DFT results

compound, space group, method, remark, result
La2PtAu, P4/mmm, HISS, without LO-TO splitting, highest-frequency Γ mode without LO–TO splitting 135 1/cm
Ta2W2Mo, I4mm, EAM (force field), -, cell volume per atom 16.6 Å^3/atom
Mo3TaHf2, "P4mm, No. 99", DFT (PBEsol), -, formation energy -0.08 eV/atom
PbScAgO4, "I-4, No. 82", MS1, -, formation energy -1.43 eV/atom